Calculations on Au3Ti8N6 (P63/mmc, #194) with DFT-r2SCAN yield a total magnetic moment per atom of 0.00 Bohr magnetons per atom.
With DFT-r2SCAN, we obtain for Mn2Co3Sb4 (P42/m, #84) a total magnetic moment per atom of 1.24 Bohr magnetons per atom.
Calculations on MoInB (Cmcm, #63) with r2SCAN+rVV10 yield a total magnetic moment per atom of 0.00 Bohr magnetons per atom.
With DFT-r2SCAN, we obtain for YbNb8C6As4 (P2/m, #10) a total magnetic moment per atom of 0.00 Bohr magnetons per atom.